Compound & Symmetry & Method & Result \\
\hline
Nb$_2$TaFeSe$_{10}$ & Pm & r²SCAN+rVV10 & Fermi-level DOS projected onto Fe 3d orbitals (per eV per Fe atom) 0.64; Fermi-level DOS projected onto Ta 5d orbitals (per eV per Ta atom) 0.26; Fermi-level DOS projected onto Nb 4d orbitals (per eV per Nb atom) 0.55; Fermi-level DOS projected onto Se 4p orbitals (per eV per Se atom) 0.19 \\
Au$_2$Pd$_8$Se & Imm2 & DFT (r2SCAN) & Fermi-level DOS projected onto Pd 4d orbitals (per eV per Pd atom) 0.40; Fermi-level DOS projected onto Au 5d orbitals (per eV per Au atom) 0.20; Fermi-level DOS projected onto Se 4p orbitals (per eV per Se atom) 0.49 \\
Sn$_2$Ni$_4$La$_3$ & C2/m & DFT (r2SCAN) & Fermi-level DOS projected onto La 5d orbitals (per eV per La atom) 0.58; Fermi-level DOS projected onto La 4f orbitals (per eV per La atom) 0.063; Fermi-level DOS projected onto Ni 3d orbitals (per eV per Ni atom) 0.50; Fermi-level DOS projected onto Sn 5s orbitals (per eV per Sn atom) 0.022; Fermi-level DOS projected onto Sn 5p orbitals (per eV per Sn atom) 0.40 \\
In$_8$Mg$_3$La$_3$ & Immm & DFT (r2SCAN) & Fermi-level DOS projected onto La 5d orbitals (per eV per La atom) 0.74; Fermi-level DOS projected onto La 4f orbitals (per eV per La atom) 0.085; Fermi-level DOS projected onto In 5s orbitals (per eV per In atom) 0.039; Fermi-level DOS projected onto In 5p orbitals (per eV per In atom) 0.22 \\
NpIn7 & Fm-3m & DFT (r2SCAN) & Fermi-level DOS projected onto Np 6d orbitals (per eV per Np atom) 0.67; Fermi-level DOS projected onto Np 5f orbitals (per eV per Np atom) 0.55; Fermi-level DOS projected onto In 5s orbitals (per eV per In atom) 0.11; Fermi-level DOS projected onto In 5p orbitals (per eV per In atom) 0.30 \\
Li2MgPd2ZnGa2 & P-4m2 & DFT (r2SCAN) & Fermi-level DOS projected onto Pd 4d orbitals (per eV per Pd atom) 0.19; Fermi-level DOS projected onto Zn 3d orbitals (per eV per Zn atom) 0.010; Fermi-level DOS projected onto Ga 4s orbitals (per eV per Ga atom) 0.062; Fermi-level DOS projected onto Ga 4p orbitals (per eV per Ga atom) 0.61 \\
Pt$_3$PdTa & C2/c & DFT (r2SCAN) & Fermi-level DOS projected onto Ta 5d orbitals (per eV per Ta atom) 0.73; Fermi-level DOS projected onto Pd 4d orbitals (per eV per Pd atom) 0.48; Fermi-level DOS projected onto Pt 5d orbitals (per eV per Pt atom) 0.54 \\
SnIn$_3$Au & C2/m & DFT (r2SCAN) & Fermi-level DOS projected onto Au 5d orbitals (per eV per Au atom) 0.064; Fermi-level DOS projected onto In 5s orbitals (per eV per In atom) 0.10; Fermi-level DOS projected onto In 5p orbitals (per eV per In atom) 0.34; Fermi-level DOS projected onto Sn 5s orbitals (per eV per Sn atom) 0.077; Fermi-level DOS projected onto Sn 5p orbitals (per eV per Sn atom) 0.49 \\